Calculated properties

DFT-r2SCAN run on self-trapped holes (a peroxide at charge +2) in amorphous InGaZnO4 (cooled at 270 K/ps), within a few angstroms of a valence-band-edge oxygen atom, originally with zinc neighbors at 1.94, 1.99 and 2.00 Å and one indium at 2.22 Å (remark: a learned potential made the glass; not checked against measurements, and a related check on crystals missed; a single hole may be bound too weakly; one site in one model; includes a lasting rearrangement of the glass) finished: effective U of the defect = -0.27 eV
DFT-r2SCAN run on Si on C's site near the interface of SiO2 on 4H-SiC(1-100), 5.6 Å into the 4H-SiC from interface 1, at a site bonded to 4 Si (remark: one site in one model; the same calculation in HSE06 missed its lab check) finished: effective correlation energy U_eff at charge state +1 = 0.31 eV
DFT-HSE06 run on interstitial hydrogen near the interface between HfO2 and Ge(001), 0.2 Å into the Ge from interface 1, the upper (001) face of Ge against HfO2, bonded to 1 O at charge +1, bonded to 1 O at charge -1 (remark: one site in one model; includes a wider rearrangement of the stack; its rebonding leaves an atom further out short of a bond; the H stays a proton, with its electrons on the stack's own atoms; this method missed its lab check) finished: effective correlation energy U_eff at charge state 0 = -4.05 eV
DFT-r2SCAN run on vacant O site near the interface of the HfO2/SiO2 stack on the (001) face of Si, 0.1 Å into the amorphous HfO2 from interface 3, the second SiO2/HfO2 interface, bonded to 2 hafnium and 1 silicon atoms (remark: one site in one model; a lower structure may be missing; the same calculation in HSE06 missed its lab check) finished: effective correlation energy U_eff at charge state +1 = -1.89 eV
HISS run on near-interface Ga vacancy in a pseudomorphic Al0.25Ga0.75N/GaN(0001) heterostructure, 1.0 Å into the Al0.25Ga0.75N from interface 2, the N-face (000-1) of GaN against Al0.25Ga0.75N, site bonded to 4 N (remark: one site in one model; the defect moves or rebonds away from this site; a broken-symmetry spin state; the same calculation in HSE06 missed its lab check) finished: effective correlation energy U_eff at charge state +1 = 1.09 eV
DFT-r2SCAN run on interstitial H near the interface of SiO2 on Si(110), 0.3 Å into the Si from interface 1, bonded to 1 Si at charge +1, bonded to 1 Si at charge -1 (remark: one site in one model; its rebonding leaves an atom further out short of a bond; the same calculation in HSE06 missed its lab check) finished: effective correlation energy U_eff at charge state 0 = -0.64 eV
DFT-r2SCAN run on a Ga vacancy near the interface of SiO2 on GaN(1-100), 4.3 Å into the GaN from interface 2, at a site bonded to 4 N (remark: one site in one model; the same calculation in HSE06 missed its lab check) finished: effective correlation energy U_eff at charge state -1 = 0.48 eV, effective correlation energy U_eff at charge state -2 = 0.53 eV
HISS run on interstitial H near the HfO2/InAs(001) interface, the InAs being In-terminated, 2.1 Å into the InAs from interface 1, the upper cation-terminated (001) face of InAs against HfO2, bonded to 1 As at charge +1, bonded to 1 In at charge -1 (remark: one site in one model; the same calculation in HSE06 missed its lab check) finished: effective correlation energy U_eff at charge state 0 = -0.27 eV
DFT-HSE06 run on an As vacancy near the interface of HfO2 on Ga-terminated GaAs(001), 4.7 Å into the GaAs from interface 1, the upper cation-terminated (001) face of GaAs against HfO2, at a site bonded to 4 Ga (remark: one site in one model; this method missed its lab check) finished: effective correlation energy U_eff at charge state +2 = -0.33 eV, effective correlation energy U_eff at charge state +1 = 1.05 eV
HISS run on O vacancy in the interfacial region between Al2O3 and the In-terminated InP(001) substrate, 4.6 Å into the amorphous Al2O3 from interface 1, the upper cation-terminated (001) face of InP against Al2O3, at a site bonded to 3 Al (remark: one site in one model; a charge may be bound only by the small cell; a lower structure may be missing; the same calculation in HSE06 missed its lab check) finished: effective correlation energy U_eff at charge state +1 = -0.13 eV
DFT-HSE06 run on H_i near the o-HfO2(100)/a-Al2O3 interface, z = 3.5 Å into a-Al2O3 (z = 0 at interface 1), nearest bonded atoms 1 O at q = +1 and 2 Al at q = -1 (remark: one site in one model; its depth differs with its charge; this method missed its lab check) finished: effective correlation energy U_eff at charge state 0 = -3.31 eV
TASK run on near-interface Ga vacancy in a pseudomorphic Al0.5Ga0.5N/GaN(0001) heterostructure, 1.0 Å into GaN from interface 1, Ga-polarity (0001) face of GaN touching Al0.5Ga0.5N, 4 bonds to N (remark: one site in one model; the same calculation in HSE06 missed its lab check) finished: effective correlation energy U_eff at charge state -1 = 0.45 eV, effective correlation energy U_eff at charge state -2 = 0.43 eV
HISS run on oxygen vacancy (V_O) close to the interface between amorphous La2O3 and amorphous HfO2, site in the amorphous La2O3 film, 3.5 Å off interface 1, CN = 4 (La) (remark: one site in one model; includes a wider rearrangement of the stack; not converged with the cell's size; the same calculation in HSE06 missed its lab check) finished: effective correlation energy U_eff at charge state 0 = 0.68 eV, effective correlation energy U_eff at charge state -1 = -0.28 eV
DFT-r2SCAN run on interstitial fluorine near the interface between Si4O5N2 and Si(001), 0.6 Å inside a-Si4O5N2 from interface 2, Si coordination number 1 (q = +1) and 1 (q = -1) (remark: one site in one model; includes a wider rearrangement of the stack; its rebonding leaves an atom further out short of a bond; the defect moves or rebonds away from this site; the same calculation in HSE06 missed its lab check) finished: effective correlation energy U_eff at charge state 0 = 0.52 eV
TASK run on Ga_Hf point defect close to the interface of amorphous HfO2 on amorphous In3GaZn2O8, site in the amorphous HfO2 film, 2.0 Å off interface 2, CN = 7 (O) (remark: one site in one model; involves a charge at which the stack's own anions bond to each other; the same calculation in HSE06 missed its lab check) finished: effective correlation energy U_eff at charge state 0 = -0.71 eV
DFT-HSE06 run on Nb_Hf point defect close to the interface of amorphous HfO2 on amorphous SiO2, site in the amorphous HfO2 film, 0.2 Å off interface 2, CN = 7 (O) (remark: one site in one model; not converged with the cell's size; this method missed its lab check) finished: effective correlation energy U_eff at charge state 0 = 0.98 eV, effective correlation energy U_eff at charge state -1 = 0.64 eV